Simulation summary

Formula  Space group  System  Functional  Remark  Surface formation energy [J/m2]
Mn3Co5Ni2  P4/mmm  (110) surface, 3.4 Å film  PET-OMat-S (machine-learned potential)  not the ground state  2.24
In3Ga2As5  C2  (100) facet, 18.7 Å film  DFT-r2SCAN  -  1.00